Relaxed structures from a DFT study of a free-standing (11-20) film of 8 cation layers cut from hexagonal (P-3m1) La2O3; indexed on a 3.9 × 3.9 × 6.1 Å cell, with 4 H2O taken up on each face per 41 Å² cell

They can include metastable forms, forms that only their symmetry keeps from distorting, and reference structures, such as a clean host or a free molecule. Many lattices were held, and may come from another functional. Learned potentials proposed many of the starting structures, and made any amorphous part.

A film (16 H, 16 La and 32 O atoms), relaxed in r2SCAN+rVV10:
64
Lattice="6.0785 0 0 0 6.8025 0 0 0 35.2" pbc="T T F"
H 4.515 1.901 6.993
O 5.098 1.587 7.69
H 5.489 2.419 8.113
H 0.999 0.683 8.161
H 4.316 0.043 8.363
H 0.559 4.22 8.585
O 3.749 6.178 8.79
H 2.817 6.609 8.819
O 1.506 0.597 8.975
O 6.066 3.583 9.03
H 4.23 1.719 9.705
H 0.427 6.772 10.15
O 3.957 2.198 10.5
La 1.44 2.333 10.681
La 4.5 4.659 10.653
O 2.257 4.431 10.879
O 6.007 6.719 11.011
O 2.172 1.201 12.641
O 5.991 3.378 12.615
La 4.571 1.177 12.703
La 1.537 5.661 12.684
O 3.945 5.719 12.726
La 1.491 2.258 14.649
La 4.594 4.547 14.642
O 0.002 0.05 14.659
O 3.923 2.283 14.666
O 2.133 4.527 14.66
O 2.151 1.14 16.615
La 4.593 1.141 16.621
O 0.001 3.405 16.621
La 1.493 5.674 16.618
O 3.932 5.675 16.605
O 0.002 0.003 18.574
La 1.494 2.272 18.577
O 3.933 2.273 18.59
O 2.153 4.541 18.579
La 4.594 4.542 18.572
O 2.135 1.124 20.535
O 0.005 3.451 20.534
La 1.494 5.658 20.545
O 3.926 5.683 20.529
La 4.596 1.145 20.552
La 1.541 2.258 22.511
O 3.949 2.317 22.468
La 4.575 4.578 22.491
O 2.176 4.601 22.553
O 5.992 6.779 22.583
O 6.013 3.316 24.183
O 2.264 1.027 24.313
La 4.507 1.254 24.539
La 1.445 5.732 24.514
O 3.962 5.597 24.696
H 0.433 3.368 25.044
H 4.236 5.114 25.489
O 6.075 0.182 26.164
O 1.514 3.995 26.218
O 3.759 2.776 26.403
H 2.828 3.207 26.375
H 0.568 0.82 26.607
H 4.326 3.443 26.832
H 1.009 4.082 27.034
H 5.5 5.82 27.084
O 5.112 4.988 27.51
H 4.53 5.302 28.207

A film (16 H, 16 La and 32 O atoms), relaxed in r2SCAN+rVV10:
64
Lattice="6.0785 0 0 0 6.8025 0 0 0 35.5" pbc="T T F"
H 5.029 1.647 6.992
O 5.448 1.358 7.805
H 5.599 2.19 8.357
H 4.523 0.108 8.604
H 1.084 0.554 8.574
H 0.468 4.001 8.723
O 3.953 6.215 9.001
H 3.044 6.641 9.078
O 6.047 3.411 9.298
O 1.574 0.416 9.395
H 1.815 5.448 10.142
H 0.4 0.019 10.497
O 2.098 4.763 10.778
La 4.564 4.64 10.899
La 1.516 2.327 11
O 3.763 2.529 11.187
O 5.992 6.758 11.363
La 4.507 1.198 12.917
O 0.124 3.446 12.885
O 2.116 1.132 12.983
O 3.886 5.641 12.961
La 1.486 5.663 13.058
La 1.479 2.262 14.939
O 3.953 2.281 14.932
La 4.577 4.56 14.941
O 2.158 4.517 14.992
O 0.038 6.766 14.967
O 2.158 1.149 16.903
La 4.591 1.149 16.906
O 6.07 3.402 16.919
La 1.49 5.679 16.93
O 3.937 5.682 16.906
O 0.015 0.004 18.871
La 1.497 2.268 18.873
O 3.938 2.266 18.881
O 2.158 4.534 18.885
La 4.596 4.538 18.87
O 2.142 1.123 20.832
La 4.601 1.144 20.848
O 0.005 3.447 20.833
La 1.499 5.656 20.847
O 3.932 5.682 20.827
La 1.547 2.253 22.81
O 3.955 2.313 22.768
La 4.581 4.574 22.788
O 2.182 4.597 22.852
O 6.002 6.775 22.878
O 6.018 3.313 24.483
O 2.269 1.025 24.615
La 4.511 1.253 24.841
La 1.452 5.729 24.813
O 3.969 5.594 24.993
H 0.44 3.365 25.343
H 4.242 5.113 25.786
O 0.002 0.179 26.462
O 1.524 3.993 26.519
O 3.766 2.769 26.714
H 2.836 3.202 26.682
H 0.574 0.816 26.905
H 4.333 3.439 27.138
H 1.016 4.081 27.332
H 5.506 5.817 27.382
O 5.119 4.985 27.808
H 4.541 5.298 28.508

A film (16 H, 16 La and 32 O atoms), relaxed in r2SCAN+rVV10:
64
Lattice="6.0785 0 0 0 6.8025 0 0 0 35.2" pbc="T T F"
H 1.532 4.906 6.999
O 0.949 5.22 7.695
H 0.557 4.389 8.118
H 5.045 6.129 8.165
H 1.73 6.769 8.368
H 5.485 2.587 8.595
H 3.228 0.203 8.824
O 2.297 0.634 8.795
O 6.057 3.225 9.037
O 4.539 6.216 8.98
H 1.82 5.096 9.71
H 5.622 0.04 10.155
O 2.093 4.615 10.504
La 1.548 2.154 10.66
La 4.609 4.48 10.686
O 3.791 2.382 10.886
O 0.042 0.093 11.016
O 0.062 3.433 12.619
O 3.879 5.611 12.646
O 2.105 1.093 12.731
La 4.513 1.152 12.689
La 1.48 5.634 12.709
La 1.46 2.263 14.65
O 3.92 2.283 14.667
O 2.131 4.527 14.67
La 4.563 4.553 14.653
O 6.055 6.76 14.666
O 2.123 1.138 16.615
La 4.563 1.136 16.626
O 6.055 3.403 16.627
La 1.464 5.668 16.625
O 3.904 5.672 16.616
La 1.466 2.266 18.581
O 3.906 2.264 18.592
O 2.127 4.532 18.59
La 4.566 4.536 18.581
O 6.055 6.8 18.58
O 2.106 1.119 20.542
O 6.053 3.444 20.539
La 1.466 5.653 20.55
O 3.898 5.679 20.536
La 4.567 1.142 20.559
La 1.51 2.255 22.517
O 3.918 2.315 22.474
La 4.543 4.575 22.501
O 2.144 4.599 22.56
O 5.957 6.778 22.593
O 5.981 3.312 24.19
O 2.232 1.023 24.319
La 4.476 1.249 24.544
La 1.413 5.729 24.521
O 3.928 5.593 24.705
H 0.401 3.365 25.052
H 4.202 5.116 25.501
O 6.042 0.178 26.171
O 1.482 3.993 26.227
O 3.724 2.766 26.411
H 2.794 3.198 26.381
H 0.535 0.814 26.616
H 4.291 3.434 26.836
H 0.976 4.078 27.042
H 5.463 5.816 27.087
O 5.068 4.985 27.507
H 4.481 5.299 28.201

A film (16 H, 16 La and 32 O atoms), relaxed in r2SCAN+rVV10:
64
Lattice="6.0785 0 0 0 6.8025 0 0 0 33.9" pbc="T T F"
H 2.643 2.51 7.003
H 0.925 0.346 7.514
O 2.591 3.317 7.525
H 1.624 3.529 7.57
H 5.56 2.972 7.789
H 2.966 0.087 8.277
O 1.41 0.448 8.337
O 0.038 3.522 8.352
O 3.941 6.743 8.485
H 4.198 0.764 8.94
H 1.758 5.296 9.172
H 0.374 6.798 9.533
La 4.544 4.614 9.922
O 2.074 4.74 9.903
La 1.531 2.306 10.023
O 3.822 2.435 10.193
O 6.007 6.732 10.422
O 0.131 3.416 11.947
O 2.133 1.12 12.03
La 4.522 1.164 11.997
O 3.896 5.597 12.002
La 1.482 5.652 12.12
La 1.482 2.252 13.983
O 3.95 2.269 13.99
La 4.579 4.542 13.994
O 0.026 6.763 14.011
O 2.159 4.506 14.055
O 2.156 1.138 15.955
La 4.591 1.139 15.964
O 6.059 3.388 15.975
La 1.491 5.669 15.99
O 3.938 5.673 15.96
La 1.498 2.247 17.932
O 3.934 2.246 17.942
O 2.153 4.514 17.94
La 4.598 4.519 17.909
O 0.036 6.798 17.923
O 3.931 5.686 19.842
O 2.138 1.119 19.909
La 4.606 1.137 19.916
O 6.061 3.427 19.886
La 1.509 5.65 19.901
La 4.604 4.541 21.778
La 1.565 2.227 21.9
O 3.954 2.27 21.868
O 2.192 4.595 21.894
O 5.96 6.776 21.954
O 0.078 3.461 23.475
O 2.263 0.962 23.709
La 4.554 1.088 23.877
O 4.012 5.458 23.994
La 1.54 5.584 23.971
H 5.712 3.399 24.363
H 4.325 4.901 24.725
H 1.887 2.633 24.956
O 2.143 3.457 25.41
O 6.052 6.679 25.544
O 4.674 2.952 25.559
H 3.119 3.311 25.619
H 0.534 0.429 26.101
H 4.471 6.671 26.33
O 3.503 0.08 26.375
H 5.157 3.055 26.383
H 3.45 0.887 26.897

A film (16 H, 16 La and 32 O atoms), relaxed in r2SCAN+rVV10:
64
Lattice="6.0785 0 0 0 6.8025 0 0 0 33.6" pbc="T T F"
H 2.623 2.503 6.984
H 0.926 0.341 7.496
O 2.573 3.312 7.502
H 1.606 3.526 7.548
H 5.543 2.968 7.782
H 2.966 0.084 8.26
O 1.41 0.445 8.319
O 0.027 3.519 8.338
O 3.941 6.74 8.469
H 4.198 0.761 8.923
H 1.76 5.3 9.157
H 0.371 6.801 9.516
La 4.543 4.616 9.913
O 2.072 4.742 9.887
La 1.528 2.309 10.002
O 3.818 2.434 10.171
O 6.005 6.741 10.405
O 0.119 3.428 11.926
O 2.126 1.129 12.014
La 4.516 1.171 11.981
O 3.889 5.607 11.99
La 1.477 5.659 12.104
La 1.475 2.26 13.966
O 3.945 2.278 13.974
O 2.152 4.514 14.04
La 4.572 4.551 13.984
O 0.018 6.77 13.997
O 2.147 1.143 15.935
La 4.581 1.147 15.95
O 6.06 3.401 15.962
La 1.481 5.676 15.975
O 3.931 5.678 15.952
O 0.009 0.008 17.917
La 1.484 2.27 17.905
O 3.925 2.268 17.917
O 2.144 4.538 17.931
La 4.581 4.536 17.913
O 2.158 1.139 19.868
La 4.583 1.153 19.895
O 6.068 3.367 19.869
La 1.477 5.676 19.895
O 3.936 5.686 19.874
La 1.49 2.246 21.807
O 2.107 4.493 21.814
La 4.533 4.55 21.838
O 0.102 0.051 21.9
O 3.917 2.22 21.899
O 0.023 3.484 23.627
O 3.825 5.833 23.572
La 4.597 1.1 23.908
La 1.566 5.625 23.874
O 2.145 1.298 23.965
H 5.71 3.564 24.512
H 1.764 1.729 24.737
O 0.1 0.039 25.504
O 4.24 2.875 25.799
H 3.473 3.571 25.858
O 2.324 4.549 25.903
H 0.656 0.302 26.244
H 4.624 6.647 26.336
O 3.677 0.095 26.433
H 3.195 6.038 26.368
H 4.055 2.238 26.504
H 1.721 4.317 26.616

A film (16 H, 16 La and 32 O atoms), relaxed in r2SCAN+rVV10:
64
Lattice="6.0785 0 0 0 6.8025 0 0 0 33.9" pbc="T T F"
H 4.61 4.657 6.998
H 1.862 2.477 7.27
H 5.416 1.406 7.623
O 2.689 2.259 7.718
H 3.283 3.067 7.697
H 5.416 2.98 7.832
O 4.515 4.185 7.829
O 5.975 2.114 7.96
H 3.004 6.61 8.552
O 2.964 6.528 9.513
H 4.401 2.042 9.594
H 1.723 4.927 9.56
La 1.583 1.804 10.142
O 1.233 4.269 10.087
La 4.831 4.938 10.212
O 4.029 2.559 10.322
O 0.01 0.107 10.719
O 2.241 1.163 12.246
O 3.887 5.582 12.196
La 1.522 5.628 12.323
La 4.632 1.185 12.36
O 6.075 3.395 12.567
La 4.618 4.521 14.247
O 0.032 6.781 14.152
La 1.509 2.275 14.258
O 3.923 2.255 14.333
O 2.194 4.553 14.287
O 3.971 5.675 16.249
O 2.143 1.11 16.25
La 4.596 1.134 16.272
O 0.034 3.399 16.251
La 1.522 5.652 16.253
La 1.502 2.263 18.201
O 3.946 2.264 18.212
O 2.171 4.536 18.214
La 4.611 4.537 18.205
O 0.017 6.799 18.228
O 2.184 1.13 20.163
La 4.607 1.142 20.193
O 0.019 3.358 20.162
La 1.502 5.667 20.186
O 3.957 5.675 20.17
La 1.516 2.237 22.101
O 2.131 4.485 22.109
La 4.557 4.541 22.133
O 0.122 0.044 22.193
O 3.941 2.211 22.196
O 0.048 3.471 23.921
O 3.851 5.821 23.868
La 4.624 1.088 24.203
La 1.592 5.613 24.171
O 2.171 1.286 24.261
H 5.738 3.551 24.807
H 1.794 1.725 25.03
O 0.124 0.021 25.799
O 4.275 2.855 26.102
H 3.504 3.548 26.155
O 2.353 4.521 26.19
H 0.679 0.294 26.536
H 4.65 6.627 26.631
O 3.703 0.073 26.734
H 3.223 6.015 26.665
H 4.087 2.217 26.805
H 1.749 4.289 26.902
